| compound | symmetry | system | functional | remark | result |
|---|---|---|---|---|---|
| MgHgSn2P4 | I-4 | Al on Sn's site, site 2b at 0 0 0.5 | r2SCAN+rVV10 with HSE06 band edges | - | acceptor ionization energy (0/-) 0.03 eV; acceptor level (0/-) below Ec 1.32 eV |
| tetragonal BaTiO3 | P4mm | Ru-on-Ba substitution | DD-RSH-CAM | further charges may be stable; By its imaginary polar vibration the perfect crystal would distort at 0 K, and these numbers are for the undistorted form | acceptor ionization energy (0/-) 3.53 eV; acceptor level (0/-) below Ec 0.81 eV; double acceptor level (-/2-) above Ev 4.17 eV; double acceptor level (-/2-) below Ec 0.17 eV |
| ScSiTe3 | P-31m | vacancy on the Te sublattice | HSE | - | transition level (2+/0) above Ev 0.53 eV; transition level (2+/0) below Ec 0.71 eV |
| spinel MgSc2S4 | - | native Sc interstitial | DD-RSH-CAM | - | triple donor level (3+/2+) above Ev 2.30 eV; triple donor level (3+/2+) below Ec 0.94 eV; double donor level (2+/+) above Ev 2.89 eV; double donor level (2+/+) below Ec 0.36 eV; donor level (+/0) above Ev 3.15 eV; donor ionization energy (+/0) 0.10 eV |
| GaAlO3 | R32 | Mg on Ga's site | HSE | further charges may be stable | donor level (+/0) above Ev 0.64 eV; donor ionization energy (+/0) 5.39 eV; acceptor ionization energy (0/-) 0.65 eV; acceptor level (0/-) below Ec 5.39 eV |
| HfO2 (hafnium oxide) | Pca21 | W-on-Hf substitution | HSE | - | double donor level (2+/+) above Ev 3.00 eV; double donor level (2+/+) below Ec 3.09 eV; donor level (+/0) above Ev 3.43 eV; donor ionization energy (+/0) 2.65 eV; acceptor ionization energy (0/-) 4.84 eV; acceptor level (0/-) below Ec 1.24 eV |
| Hf3N4 | C2/m | Al on Hf's site, site 4i at 0.23 0 0.73 | r2SCAN with HSE06 band edges | - | transition level (3+/-) above Ev 0.58 eV; transition level (3+/-) below Ec 1.31 eV |
| La3NbO4Se2F2 | Pnma | vacancy on the F sublattice, site 4c at 0.06 0.25 0.83 | DD-RSH-CAM | further charges may be stable; By its imaginary polar vibration the perfect crystal would distort at 0 K, and these numbers are for the undistorted form | donor level (+/0) above Ev 2.42 eV; donor ionization energy (+/0) 0.84 eV |
| monoclinic Y2O3 | C2/m | H interstitial | HSE | - | transition level (+/-) above Ev 3.53 eV; transition level (+/-) below Ec 2.08 eV |
| wurtsalt ZnZrN2 | - | vacancy on the N sublattice, site 1c at 2/3 1/3 0.19 | DD-RSH-CAM | further charges may be stable | acceptor ionization energy (0/-) 2.94 eV; acceptor level (0/-) below Ec 0.45 eV; double acceptor level (-/2-) above Ev 3.19 eV; double acceptor level (-/2-) below Ec 0.20 eV; triple acceptor level (2-/3-) above Ev 3.20 eV; triple acceptor level (2-/3-) below Ec 0.19 eV |
| SrGa2Ge2O8 | P21/c | Al-on-Ge substitution, site 4e at 0.06 0.08 0.74 | r2SCAN with HSE06 band edges | further charges may be stable | acceptor ionization energy (0/-) 2.05 eV; acceptor level (0/-) below Ec 3.10 eV |
| c-Zr3N4 | I-43d | P-on-N substitution | r2SCAN with HSE06 band edges | - | transition level (2+/0) above Ev 0.61 eV; transition level (2+/0) below Ec 0.95 eV |
| rutile GeO2 | - | vacancy on the Ge sublattice next to an As-on-Ge substitution | r²SCAN | As_Ge–v_Ge can rearrange into a lower defect | triple acceptor level (2-/3-) above Ev 0.95 eV |
| Cu3VSe4 | P-43m | Tb on Cu's site | HSE | 4f levels left out | double donor level (2+/+) above Ev 0.04 eV; double donor level (2+/+) below Ec 1.69 eV; donor level (+/0) above Ev 0.57 eV; donor ionization energy (+/0) 1.16 eV; acceptor ionization energy (0/-) 1.15 eV; acceptor level (0/-) below Ec 0.58 eV |
| BaLa2ZnS5 (barium lanthanum zinc sulfide) | I4/mcm | vacancy on the S sublattice, site 4c at 0 0 0 | HSE | further charges may be stable | double donor level (2+/+) above Ev 2.20 eV; double donor level (2+/+) below Ec 0.13 eV |
| LiN3 | C2/m | O on N's site, site 4i at 0.38 0 0.26 | HSE | - | donor level (+/0) above Ev 1.90 eV; donor ionization energy (+/0) 3.12 eV; acceptor ionization energy (0/-) 2.32 eV; acceptor level (0/-) below Ec 2.70 eV; double acceptor level (-/2-) above Ev 4.69 eV; double acceptor level (-/2-) below Ec 0.33 eV |